DFT results

When RuRhGa2 (space group No. 225) is calculated with r2SCAN, the E_form is -0.58 eV atom⁻¹.